Computed values

* In-Zn-O in the amorphous phase (In:Zn at. ratio 1:3), O atom (bonded to 2 In and 2 Zn; 2.10 Å from the defect) at interstitial H (charge +1; as a hydroxyl; nearest metals Zn at 2.2 Å, Zn at 2.3 Å, In at 2.7 Å, In at 2.8 Å and Zn at 2.9 Å): r2SCAN meta-GGA (remark: not checked against measurements; a learned potential made the glass; without the cell's charged background, about 0.2 eV higher per unit of positive charge; with the core hole its sign may differ) initial-state O 1s binding-energy shift (relative to its element's mean in the defect-free film) -0.17 eV, initial-state O 1s binding-energy shift (relative to the same atom without the defect) 0.17 eV
* SiO$_2$(101) (α-cristobalite, single SiOH: 4.9 nm⁻²), Cl atom (in Cl2Si; bonded to Si; one of 2 alike) of the adsorbed product of the step O-Si(nPr)Cl2* + H → O-SiCl2* + C3H8 (earlier: Si(nPr)Cl3 binds at O-H and loses Cl as HCl), coverage 0.61 per nm²: r2SCAN on r2SCAN+rVV10 geometries (remark: the product may have lower forms) Bader charge of Cl (ground state) -0.72 e, Bader charge of Cl (with the core hole, counting its charge) 0.02 e, adsorbate's gain of Bader electrons with the core hole (which overstates the charge transfer) 0.12, range of the initial-state Cl 2p3/2 shifts over the like atoms (highest less lowest) 0.14 eV
* same-plane sulfur divacancy in freestanding single-layer SnS with the puckered structure: HSE06 hybrid DFT (remark: a further charge may be stable; a charge is only barely stable) most stable charge with Fermi level in mid gap 0.00 e, highest stable charge 2 e, lowest stable charge -2 e
* polar o-phase (Pca21) HfO$_2$ (110) film with 8 layers of metal ions and vacuum on both sides, polar axis c, with 1 × (O replaced by NH) on each face per 36 Å² cell: r2SCAN+rVV10 (remark: not checked against measurements) surface stress along the cell's 5.04 Å edge (positive if tensile) -3.10 N/m, surface stress perpendicular to the cell's 5.04 Å edge (positive if tensile) 0.45 N/m, magnitude of the shear surface stress along the cell's 5.04 Å edge 0.02 N/m
* a-Al$_2$O$_3$ on a-InGa$_3$Zn$_2$O$_8$, O atom (bonded to 1 Al at 1.74 Å, 1 Ga at 1.85 Å and 1 Zn at 2.01 Å; 4.0 Å from the defect's centre; 1.1 Å into the amorphous InGa3Zn2O8 from the interface) at an O vacancy with added 2 H (charge +4; 1.1 Å into the amorphous Al2O3 from the interface) in a stack: r2SCAN ΔSCF on HSE06 geometries (remark: atoms' shifts narrowly missed their lab check; one small model of the interface; includes a wider rearrangement of the stack; atoms move off their sites; the passivant doesn't stay bonded at the defect) core-level O 1s binding-energy shift (relative to the mean line inside the amorphous InGa3Zn2O8 without the defect) 0.73 eV
* diamond (C), substitutional Cu (Cu$_\text{C}$), neutral, 3 unpaired electrons, 1e20 defects/cm³, 300 K, relaxation-time approximation: r2SCAN + T-matrix and Boltzmann transport (remark: this method missed its lab check; leaves out scattering by the defect's spin or reorientation) phonon frequency (below which 50% of the heat is carried) 10 THz, phonon mean free path (below which 50% of the heat is carried) 220 nm
* bare a-InGaZnO$_4$, surface O atom (bonded to Zn, and to Ta of the adsorbate; 0.3 Å below the adsorbate-free surface's top heavy atom) beside reacted Ta(NMe2)5 (split into C8H24N4Ta (on Ga and O) and C2H6N (on Ga)), coverage 0.86 per nm²: PBEsol ΔSCF on r2SCAN+rVV10 geometries (remark: its lab check passed, but had no case like this; one small patch, and a learned potential made the glass; other products may be lower) core-level O 1s binding energy (from the vacuum level of the adsorbate-free surface, calibrated to one measured line) 535.76 eV, core-level O 1s binding-energy shift (relative to the substrate's own line) -0.33 eV
* dissociation of adsorbed C$_2$H$_2$ into adsorbed CHC and H on the Ni/Si-terminated NiSi(111) surface: rev-vdW-DF2 C-H distance in the transition state (breaking bond) 1.88 Å, magnitude of the transition state's imaginary frequency (rigid slab) 682 cm-1, net Bader charge on the adsorbate in the transition state -2.08 e, zero-point correction to the forward barrier -0.21 eV
* B$_4$C (Cm), S replacing C (S$_\text{C}$), on the 2a site with 6 B neighbours at a mean 1.74 Å: HSE06 hybrid DFT distance from the S atom to its nearest neighbour, B (charge +2) 1.84 Å, displacement of the S atom from the lattice site (charge +2) 0.09 Å, distance from the S atom to its nearest neighbour, B (charge 0) 1.79 Å, displacement of the S atom from the lattice site (charge 0) 0.63 Å, distance from the S atom to its nearest neighbour, B (charge -1) 1.78 Å, displacement of the S atom from the lattice site (charge -1) 0.75 Å
* an isolated pair of neutral Cd and Ba atoms, lowest electronic state found, spin-unrestricted: scalar-relativistic r2SCAN expectation value of S² (2.4 Å apart) 2.02, expectation value of S² (2.6 Å apart) 2.01, expectation value of S² (2.8 Å apart) 2.01, expectation value of S² (3 Å apart) 2.01, expectation value of S² (3.25 Å apart) 2.01, expectation value of S² (3.5 Å apart) 0.55
* cubic BAs (F-43m), Sb on B's site, charge +2, no free-carrier scattering: PBEsol (partly with r2SCAN force constants) + T-matrix and Boltzmann transport (remark: the same calculation in r2SCAN missed its lab check on dopants that give free carriers; from a small supercell, whose images affect the defect strongly) threshold defect concentration (lowering the lattice thermal conductivity at 300 K by 10%) 6.1e+17 cm⁻³, threshold defect concentration (lowering the lattice thermal conductivity at 300 K by 50%) 6.8e+18 cm⁻³
* Cu2O(100) with 5.6 bridging OH per nm² (a model of copper's native oxide), bis(cyclopentadienyl)dihydridomolybdenum adsorbed, 1.43 nm² cell, gas at 10 Pa: transition-state theory on rev-vdW-DF2//r2SCAN+rVV10 (remark: not checked against measurements) log10 of the equilibrium fractional coverage by the intact molecule, ignoring reactions (250 °C) -5.7